Simulation summary

Crystal & Theory & Remark & Reaction energy (each species adsorbed separately) [eV] \\
\hline
surface reaction CH$_2$CH$_2$OH_ads → CHCH$_2$OH_ads + H_ads on single-crystal Ru(0001) & rev-vdW-DF2 & not checked against measurements & -0.27 \\